DFT results

We ran r2SCAN meta-GGA on NiAuGe₂ (nickel gold germanide) (space group P3̄m1) and found that its states at the Fermi level per eV per atom of its element (Ni 3d) is 0.51, its states at the Fermi level per eV per atom of its element (Au 5d) is 0.16, its states at the Fermi level per eV per atom of its element (Ge 4s) is 0.067 and its states at the Fermi level per eV per atom of its element (Ge 4p) is 0.37.
We ran r2SCAN meta-GGA on Pb2TiF8 (space group C2/m) and found that its mean electron effective mass is 12.00 m_e.
When the Sr-Rh-Al compound SrRhAl₉ (space group P6₃/mmc) is calculated with r2SCAN meta-GGA, the bulk modulus is 79 GPa.
We ran r2SCAN meta-GGA on BaCu₂Si (barium copper silicide) (space group R3m) and found that its formation energy is -0.26 eV/atom.
We ran r2SCAN meta-GGA on SrZn₂F₆ (strontium zinc fluoride) (space group P3̄1m) and found that its nearest neighbours (Zn–F) is 2.03 Å and its nearest neighbours (Sr–F) is 2.44 Å.
When ordered TiTe₁.₅S₀.₅ (space group Pm) is calculated with HSE06 hybrid DFT, the calculated band gap is 0.00 eV.
When K2EuTa5O15 (space group Pbam) is calculated with r2SCAN meta-GGA, the magnetisation is 0.23 T.
We ran r²SCAN+U on TlSr₂PuBr₈ (thallium strontium plutonium bromide) (space group P2/m) and found that its energy above hull is 50 meV/atom and its density is 4.52 g/cm³.
We ran r²SCAN+rVV10 on TlGdSe2 (space group R-3m) and found that its nearest neighbours (Gd–Se) is 2.89 Å and its nearest neighbours (Tl–Se) is 3.30 Å.
We ran HSE06 hybrid DFT on cubic CsMnF₃ and found that its calculated band gap is 6.08 eV.
We ran r²SCAN+rVV10 on Ba₃PtAs₄ (barium platinum arsenide) (space group Immm) and found that its elastic constant (C44) is 32.7 GPa, its elastic constant (C55) is 16.4 GPa and its elastic constant (C66) is 18.9 GPa.
We ran r2SCAN meta-GGA on the La-Y-Rh-Zn compound LaYRhZn (space group F4̄3m) and found that its nearest neighbours (La–Rh) is 3.10 Å, its nearest neighbours (La–Zn) is 3.10 Å and its nearest neighbours (Y–Rh) is 3.10 Å.
We ran r2SCAN meta-GGA on BaY4Zn5 (space group P4/mmm) and found that its interband ε2 (3 eV) is 12 and its interband ε2 (5 eV) is 4.7.
When the Sc-Hf-Zn compound ScHfZn₃ (space group Cmcm) is calculated with r2SCAN meta-GGA, the permittivity at 633 nm (ε1) is -4.4 and the permittivity at 633 nm (ε2) is 12.
We ran r2SCAN meta-GGA on Rb₂NaCmF₆ (space group I4/m) and found that its formation energy is -3.44 eV/atom.
We ran r2SCAN meta-GGA on Hf3Ni3Bi4 (space group I-43d) and found that its quadrupole coupling size (Ni) is 6.31 MHz, its highest NQR line (Ni) is 3.15 MHz, its field gradient Vzz (Bi) is -20.1 ×10²¹ V/m², its field gradient's asymmetry (Bi) is 0.00, its quadrupole coupling size (Bi) is 205 MHz and its highest NQR line (Bi) is 34.2 MHz.